Computed values

Calculations on an O atom (bonded to 1 In, 1 Ga and 2 Zn; 2.80 Å from the defect) at an O vacancy (charge 0; the missing O was bonded to 1 In, 1 Ga and 2 Zn; nearest metals Zn at 1.7 Å, Ga at 1.8 Å, Zn at 2.3 Å, In at 2.4 Å and Zn at 2.9 Å) in non-crystalline InGaZnO4 formed by cooling at 3 kelvin per picosecond with r2SCAN (remark: such values missed their lab check; a learned potential made the glass) yield a C_Q (e²qQ/h) of ¹⁷O of -1.68 MHz and an EFG asymmetry parameter η of 0.86. Calculations on an O atom (bonded to 2 In and 2 Zn; 2.46 Å from the defect) (the higher in coupling of 2 such) at interstitial H (charge -1; as H on metal; nearest metals In at 1.8 Å, Zn at 1.8 Å, In at 2.8 Å, Zn at 2.8 Å and Zn at 3.0 Å) in amorphous In-Ga-Zn oxide (In:Ga:Zn = 3:1:2) with r2SCAN (remark: such values missed their lab check; a learned potential made the glass; usually not the lowest form at this charge; includes a lasting rearrangement of the glass) yield a C_Q (e²qQ/h) of ¹⁷O of 3.40 MHz and an EFG asymmetry parameter η of 0.53. Calculations on an O atom (bonded to 3 Ga; 2.72 Å from the defect) at an O vacancy (charge +2; the missing O was bonded to 4 Ga; nearest metals Ga at 2.2 Å, Ga at 2.2 Å, Ga at 2.5 Å, Ga at 2.7 Å and Ga at 3.5 Å) in a-InGaO (In:Ga = 1:5) with HSE06 on r²SCAN geometries (remark: such values missed their lab check; a learned potential made the glass) yield a C_Q (e²qQ/h) of ¹⁷O of 6.01 MHz. With HSE06 on r²SCAN geometries, we obtain for an O atom (bonded to 3 In; to 3 In and 1 Zn without the defect; 1.63 Å from the defect) at interstitial H (charge -1; as a hydroxyl; nearest metals Zn at 2.5 Å, In at 2.6 Å, In at 2.8 Å, In at 2.9 Å and In at 2.9 Å) in a-InZnO (In:Zn = 5:1) (remark: such values missed their lab check; a learned potential made the glass; it may ionize in a larger cell; metals trap two of the electrons, and in HSE06 such forms are almost never as stable as charge +1; includes a lasting rearrangement of the glass) a C_Q (e²qQ/h) of ¹⁷O of 4.64 MHz. Calculations on an O atom (bonded to 1 In and 3 Zn at 1.94 to 2.06 Å) in amorphous mixed oxide of indium, gallium and zinc in the atomic proportions 1:1:2 (melt-quench model no. 3, without defects) with LAK on r²SCAN geometries (remark: such values missed their lab check; a learned potential made the glass; the sign means little, as η is near 1) yield a C_Q (e²qQ/h) of ¹⁷O of 2.36 MHz. Calculations on an O atom (bonded to 1 In and 2 Ga; 3.23 Å from the defect) at an O vacancy holding two H (charge 0; as two H on metals; the missing O was bonded to 4 In; nearest metals In at 2.1 Å, In at 2.2 Å, In at 2.6 Å, In at 2.6 Å and In at 3.3 Å) in amorphous In-Ga-Zn oxide (In:Ga:Zn = 4:2:3) with r2SCAN (remark: such values missed their lab check; a learned potential made the glass) yield a C_Q (e²qQ/h) of ¹⁷O of 4.71 MHz and an EFG asymmetry parameter η of 0.27. With HSE06 on r²SCAN geometries, we obtain for an O atom (bonded to 2 In, 1 Ga and 1 Zn; 2.94 Å from the defect) at interstitial H (charge +1; as a hydroxyl; nearest metals In at 2.7 Å, Ga at 2.7 Å, In at 2.7 Å, In at 2.8 Å and In at 2.9 Å) in amorphous mixed oxide of indium, gallium and zinc in the atomic proportions 4:1:1 (remark: such values missed their lab check; a learned potential made the glass) a C_Q (e²qQ/h) of ¹⁷O of 3.39 MHz. With LAK on r²SCAN geometries, we obtain for an O atom (bonded to 1 In and 3 Zn; 3.70 Å from the defect) at interstitial H (charge +1; as a hydroxyl; nearest metals Zn at 2.5 Å, In at 2.7 Å, Zn at 2.8 Å, Ga at 3.0 Å and Zn at 3.0 Å) in amorphous mixed oxide of indium, gallium and zinc in the atomic proportions 1:3:2 (remark: such values missed their lab check; a learned potential made the glass) a C_Q (e²qQ/h) of ¹⁷O of 2.18 MHz.